Simulation summary

Compound	Space group	System	Theory	Remark	Defect formation energy [eV]
YRhGa	#62	neutral missing Ga atom (v$_\text{Ga}$), 24-atom cell, μ$_{i}$ = μ$_{i}$(pure element)	PET-MAD-S 1.6 (machine-learned potential)	-	2.34
ScFe$_{5}$Ga$_{7}$	#44	neutral antisite Fe on the Ga sublattice (Fe$_\text{Ga}$) (next to 5 Fe, 5 Ga and 2 Sc), 26-atom cell, μ$_{i}$ = μ$_{i}$(pure element)	MACE-MPA-0 (machine-learned potential)	-	0.42
Ru$_{5}$Pt	#189	neutral antisite Ru on the Pt sublattice (Ru$_\text{Pt}$), 36-atom supercell, Ru-rich conditions	r2SCAN meta-GGA	-	-0.17
α-quartz SiO$_{2}$	-	neutral missing Si atom (v$_\text{Si}$), 27-atom supercell, O-rich conditions	GGA-PBEsol	-	7.69
In$_{2}$Al$_{6}$P$_{5}$As$_{3}$	#156	neutral antisite In on the P sublattice (In$_\text{P}$) (site 5 of 5), 48-atom cell, μ$_{i}$ = μ$_{i}$(pure element)	GGA-PBEsol	-	3.78
In8P3As4Sb	R3m	neutral P vacancy (site 1 of 3), 48-atom cell, from the pure elements	r2SCAN meta-GGA	-	2.78
W$_{2}$S$_{3}$Se	#7	neutral W self-interstitial (W$_\text{i}$), 48-atom cell, μ$_{i}$ = μ$_{i}$(pure element)	optB88-vdW	doubtful: it includes the strain energy of another functional's geometry	5.35
Cd$_{6}$SnO$_{8}$	#225	neutral H interstitial (H$_\text{i}$), 30-atom cell, μ$_{i}$ = μ$_{i}$(pure element)	MS2	doubtful: it includes the strain energy of another functional's geometry	0.20